Q: What does PBEsol on r2SCAN geometries give for Y diffusing by the vacancy mechanism in V2N in P-31m (replacing vanadium, with a vanadium-site vacancy as its partner) (remark: the same calculation in r2SCAN missed its lab check)?
A: The activation energy of diffusion at a fixed vacancy concentration is 2.22 eV.

Q: What does r2SCAN meta-GGA give for Ir diffusing by the vacancy mechanism in HfC in Fm-3m (replacing carbon, with a carbon-site vacancy as its partner) (remark: this method missed its lab check)?
A: The activation energy of diffusion at a fixed vacancy concentration is 3.17 eV.

Q: What does RPBE on r2SCAN geometries give for Sc diffusing by the vacancy mechanism in Al3Nb in I4/mmm (replacing aluminum, with an aluminum-site vacancy as its partner) (remark: the same calculation in r2SCAN missed its lab check)?
A: The activation energy of diffusion at a fixed vacancy concentration is 1.14 eV.